Calculations on the (100) surface of Mn4NbTi5 (space group P4/mmm) (ISPIN = 1) with r²SCAN yield a work function of 3.79 eV. With r²SCAN, we obtain for the (001) surface of Pd2Ge (space group I4/mmm) a work function of 4.75 eV. Calculations on the (11-1) surface of Re2ScO6 (space group P2_1/c) with r²SCAN+rVV10 yield a work function of 5.50 eV. Calculations on the (01-12) surface of Sn3Pd7Mn2 (space group P-3m1) with r²SCAN yield a work function of 4.23 eV. Calculations on the (111) surface of AcB6 (space group Pm-3m) with r²SCAN yield a work function of 3.36 eV. Calculations on the (116) surface of Fe2ZrSi2 (space group I4/mmm) (ISPIN = 1) with r²SCAN yield a work function of 4.35 eV. Calculations on the (010) surface of Y3Cu2 (space group Cmmm) with r²SCAN yield a work function of 2.89 eV. Calculations on the (01-12) surface of YScO2 (space group R-3m) with r²SCAN yield a work function of 2.34 eV. With r²SCAN, we obtain for the (110) surface of Rh2LiAs (space group Fm-3m) a work function of 4.04 eV. With r²SCAN, we obtain for the (121) surface of Zn3Ti2 (space group P4/m) a work function of 4.22 eV. With r²SCAN, we obtain for the (211) surface of Pt8Lu (space group I4/mmm) a work function of 4.83 eV. Calculations on the (110) surface of Cu4Ti3 (space group I4/mmm) with r²SCAN yield a work function of 4.50 eV. Calculations on the (301) surface of Be2AgTi2 (space group P4/mbm) with r²SCAN yield a work function of 4.14 eV. With r²SCAN, we obtain for the (110) surface of GaSc2Ge (space group Amm2) a work function of 4.08 eV. With r²SCAN, we obtain for the (0001) surface of Ni4CdO8 (space group R-3m) a work function of 5.10 eV. Calculations on the (10-11) surface of RhSm2Ge3 (space group P6/mmm) with r²SCAN yield a work function of 3.32 eV. With r²SCAN, we obtain for the (211) surface of SrAg2Ga (space group Pnma) a work function of 3.43 eV. With r²SCAN, we obtain for the (11-20) surface of HfCu2Ge (space group P6_3/mmc) a work function of 4.79 eV. With r²SCAN, we obtain for the (111) surface of ZrZn3 (space group Pm-3m) a work function of 3.53 eV. With RPBE, we obtain for the (411) surface of Pd8Ge (space group I4/mmm) a work function of 4.74 eV. With r²SCAN, we obtain for the (11-20) surface of Al3PdHf2 (space group P6_3/mmc) a work function of 4.35 eV. With r²SCAN, we obtain for the (210) surface of ZrVTc2 (space group Fm-3m) a work function of 3.90 eV. With r²SCAN, we obtain for the (20-1) surface of Ni4Fe3Zr2 (space group C2/m) a work function of 3.93 eV. With r²SCAN, we obtain for the (12-2) surface of ZrHfO (space group P2_1/c) a work function of 3.39 eV.